Calculated properties

FeAuI<sub>4</sub> (space group I-4, tetragonal) by r2SCAN+U+rVV10 -> mean local plus induced spin moment per Fe atom 5 μB
EuHgSnS<sub>4</sub> (space group Ama2, orthorhombic) by r2SCAN+U -> mean local plus induced spin moment per Eu atom 6.98 μB
Ba<sub>2</sub>AgTeO<sub>6</sub> (space group I4/m, tetragonal) by r²SCAN -> mean local plus induced spin moment per Ag atom 1 μB
Li<sub>6</sub>MnBr<sub>8</sub> (space group Fm-3m, cubic) by r2SCAN+U -> mean local plus induced spin moment per Mn atom 5 μB
Mn<sub>2</sub>Ga (space group I4/mmm, tetragonal) by r²SCAN (remark: With all its spins parallel, the crystal lies 23 meV per spin above this order in r2SCAN, which is far more than in the model. So its spins don't follow the model, and none of these values can be relied on) -> mean local plus induced spin moment per Mn atom 3.62 μB
A15 Ti<sub>3</sub>Ir (space group Pm-3n, cubic) by r²SCAN -> mean local plus induced spin moment per Ti atom 0.42 μB
Li<sub>2</sub>EuSiS<sub>4</sub> (space group I-42m, tetragonal) by r2SCAN+U -> mean local plus induced spin moment per Eu atom 6.99 μB
NiAuO<sub>2</sub> (space group P6<sub>3</sub>/mmc, hexagonal) by r²SCAN -> mean local plus induced spin moment per Ni atom 1.03 μB
TlEuCl<sub>3</sub> (space group Cmcm, orthorhombic) by r2SCAN+U -> mean local plus induced spin moment per Eu atom 6.97 μB
FeInAlF6 (space group C2) by r2SCAN+U -> mean local plus induced spin moment per Fe atom 4 μB
La<sub>2</sub>Mn<sub>2</sub>Si<sub>2</sub>N (space group C2/m, monoclinic) by r²SCAN -> mean local plus induced spin moment per Mn atom 3.61 μB
CoCl<sub>2</sub>·H<sub>2</sub>O (space group Pna2<sub>1</sub>, orthorhombic) by r2SCAN+U+rVV10 -> mean local plus induced spin moment per Co atom 3 μB
CaMnO<sub>2</sub> (space group P4/mmm, tetragonal) by r²SCAN -> mean local plus induced spin moment per Mn atom 4.92 μB
Y<sub>2</sub>Sc<sub>2</sub>Rh (space group C2/c, monoclinic) by r²SCAN -> mean local plus induced spin moment per Y atom 0.35 μB, mean local plus induced spin moment per Sc atom 0.13 μB
dittmarite-type KNiPO<sub>4</sub>·H<sub>2</sub>O by r2SCAN+U -> mean local plus induced spin moment per Ni atom 2 μB
SrMgCo<sub>2</sub>F<sub>8</sub> (space group P2/m, monoclinic) by r2SCAN+U -> mean local plus induced spin moment per Co atom 3 μB
CrVI<sub>4</sub> (space group P-1, triclinic) by r2SCAN+U+rVV10 -> mean local plus induced spin moment per Cr atom 4 μB, mean local plus induced spin moment per V atom 3 μB
CuGaRhO<sub>4</sub> (space group P4<sub>1</sub>22, tetragonal) by r2SCAN+U (remark: Some of its fitted couplings may be false, so none of these values can be relied on) -> mean local plus induced spin moment per Cu atom 1 μB
Zn<sub>4</sub>MnSe<sub>5</sub> (space group Cm, monoclinic) by r²SCAN -> mean local plus induced spin moment per Mn atom 4.94 μB
CoSeO3·H2O (space group #14) by r2SCAN+U+rVV10 -> mean local plus induced spin moment per Co atom 3 μB
Sr3EuHf4O12 (space group Pm) by r2SCAN+U -> mean local plus induced spin moment per Eu atom 6.99 μB
MoO(PO<sub>4</sub>) (space group P4/n, tetragonal) by r2SCAN+U+rVV10 -> mean local plus induced spin moment per Mo atom 1 μB
ScCo<sub>4</sub>Si<sub>2</sub> (space group P4<sub>2</sub>/mnm, tetragonal) by r²SCAN -> mean local plus induced spin moment per Co atom 1.38 μB
KFeH<sub>4</sub>P<sub>4</sub>O<sub>14</sub> (space group P-1, triclinic) by r2SCAN+U+rVV10 -> mean local plus induced spin moment per Fe atom 5 μB
Ag<sub>4</sub>HfF<sub>10</sub> (space group I4/m, tetragonal) by r²SCAN -> mean local plus induced spin moment per Ag atom 0.50 μB
Y<sub>2</sub>Ru<sub>2</sub>Zn (space group Immm, orthorhombic) by r²SCAN -> mean local plus induced spin moment per Ru atom 0.28 μB
V<sub>2</sub>CrPtN (space group P4/mmm, tetragonal) by r²SCAN -> mean local plus induced spin moment per V atom 1.23 μB, mean local plus induced spin moment per Cr atom 2.51 μB
α-CoC<sub>2</sub>O<sub>4</sub>·2H<sub>2</sub>O by r2SCAN+U+rVV10 -> mean local plus induced spin moment per Co atom 3 μB
La3FeWO6S3 (space group P63/m) by r²SCAN -> mean local plus induced spin moment per Fe atom 4.7 μB
Ba<sub>3</sub>EuI<sub>8</sub> (space group I4/mmm, tetragonal) by r2SCAN+U -> mean local plus induced spin moment per Eu atom 6.95 μB
ZrMnSb (space group Pnma, orthorhombic) by r²SCAN -> mean local plus induced spin moment per Mn atom 3.24 μB
RbVF<sub>4</sub> (space group Cmmm, orthorhombic) by r2SCAN+U -> mean local plus induced spin moment per V atom 2 μB